First-principles data

An O atom (bonded to 1 In, 1 Ga and 1 Zn; 3.32 Å from the defect) at an O vacancy (charge 0; the missing O was bonded to 2 Ga and 1 Zn; nearest metals Ga at 1.6 Å, Ga at 1.7 Å, Zn at 2.6 Å, Ga at 3.3 Å and Zn at 3.5 Å) in low-density non-crystalline InGaZnO4 (mass density 5.24 g/cm³) was studied in r²SCAN (remark: such values missed their lab check; a learned potential made the glass), where its quadrupole coupling C_Q of ¹⁷O equals 5.88 MHz and its field-gradient asymmetry η equals 0.76.